| Compound | Case | Functional | Remark | Intrinsic coercive field from the path's steepest slope (forward) [MV/cm] | Intrinsic coercive field from the path's steepest slope (backward) [MV/cm] |
|---|---|---|---|---|---|
| HfO2 (polar orthorhombic Pca2₁) doped with Ba on 6.25% of the cation sublattice and charge-balanced by vacancies on 3.12% of O sites | (001) film, +2% biaxial strain, Hf30Ba2O62 SQS cell, homogeneous polarization switching via Pbcm with O crossing the cation planes | r2SCAN | the same calculation in r2SCAN+rVV10 missed its lab check; real films switch at far lower fields | 18.2 | 18.2 |
| polar orthorhombic (Pca21) Hf0.5Zr0.5O2 with Ti on 12.5% of the cation sites | (111) film, -2% biaxial strain, Hf14Zr14Ti4O64 SQS cell, homogeneous polarization switching via Pbcm with O crossing the cation planes | LDA | the same calculation in r2SCAN+rVV10 missed its lab check; real films switch at far lower fields | 13.6 | 13.3 |